First-principles data

r2SCAN+D3(BJ) predicts that the point defect As_Se (site 3 of 3) in NbMo₃S₂Se₆ [No. 187] (1 in every 18 substituted) has an electronic density of states near the Fermi level (within about 0.4 eV) of 0.319 states/eV per atom.

rVV10 gives Co substituting for Ti (site 2 of 2) in ZnPbTi4N2 [P-6m2] (1 in 16) an electronic density of states near the Fermi level (within about 0.4 eV) of 0.631 states/eV per atom.

PBEsol gives Zr substituting for Ta (next to 12 Co, 3 Ta and 1 W) in Ta2WMoCo8 [P3m1] (1 in 6) an electronic density of states near the Fermi level (within about 0.4 eV) of 1.486 states/eV per atom, a spin polarization ratio near the Fermi energy of -3.45 %, a M_tot per cell of 3.503 Bohr magnetons and a maximum spin magnetic moment on a single atom of 0.207 Bohr magnetons.

EV93 predicts that the point defect Se_O (4-fold site) in T′-La₂CuO₄ [No. 139] (1 in every 20 substituted) has an electronic density of states near the Fermi level (within about 0.4 eV) of 0.297 states/eV per atom.